First-principles data

PET-OMat-S (machine-learned potential) run on AgNaCu2Se2 in P-3m1 finished: formation energy = -0.33 eV/atom